{"formula": "quartz (SiO2)", "sg": "P3221, #154", "case": "H_i-C_O pair, lowest formation energy configuration for each q", "xc": "DFT (r2SCAN)", "remark": "not checked against measurements", "lowest eigenvalue of the elastic dipole tensor in charge state -1, with the Fermi level at the VBM (positive for lattice expansion) [eV]": 0.0, "intermediate principal value of the elastic dipole tensor (positive = expansive) for charge state -1, Fermi level at the VBM [eV]": 1.7, "highest elastic dipole principal value for the defect with charge -1, Fermi level at the top of the valence band (expansion positive) [eV]": 7.7}
{"formula": "c-Si", "case": "V_Si-In_Si pair, in the most stable geometry along its diffusion pathway", "xc": "hybrid DFT (HSE06)", "remark": "the same calculation in r2SCAN missed its lab check", "lowest eigenvalue of the elastic dipole tensor in charge state 0 (positive for lattice expansion) [eV]": -17.1, "middle principal value of the elastic dipole tensor P_ij at q = 0 (positive = expands the crystal) [eV]": -5.3, "largest principal value of the elastic dipole tensor in charge state 0 (positive for lattice expansion) [eV]": 0.4}